First-principles data

Q: What does r2SCAN give for H interstitial at the coincidence-site-lattice interface between NiAl(110) and Ta-terminated TaN(0001) with the WC structure (1 solute per 1.51 nm², 13:20 surface unit cell match, twist angle 16.1°, TaN strain 1.5% and -0.6%) (remark: not checked against measurements; an idealized interface, with no sites tried inside the TaN)?
A: The segregation energy from an interstitial site in bulk NiAl (negative if bound) (most stable site) is -0.89 eV.

Task: estimate the RPBE result for C interstitial solute at the Sigma 3 (112) symmetric tilt grain boundary with [1-10] tilt axis in CsCl-type NiAl (solute concentration at the boundary of 1 atom/0.80 nm²) (remark: not checked against measurements).
Answer: segregation energy from an interstitial site in bulk NiAl (negative if bound) (most stable site) -1.00 eV

Task: estimate the r2SCAN result for interstitial H at the metastable form of the coincidence interface of NiAl(110) with N-terminated wurtzite AlN(000-1) (1 solute per 0.93 nm², 8:11 surface unit cell match, twist angle 12.4°, AlN strain 3.7% and -2.7%) (remark: not checked against measurements; an idealized interface, with no sites tried inside the AlN; the clean interface may be only metastable).
Answer: segregation energy from an interstitial site in bulk NiAl (negative if bound) (most stable site) -0.79 eV

Task: estimate the r2SCAN result for interstitial C at the coincidence interface of NiAl(110) with bcc Ta(110) (0.70 nm² of interface per solute atom, supercell with 2:3 surface cells, rotation angle 0°, in-plane strains in Ta of 0.1% and 0.1%) (remark: not checked against measurements; an idealized interface, with no sites tried inside the Ta).
Answer: segregation energy from an interstitial site in bulk NiAl (negative if bound) (most stable site) -3.68 eV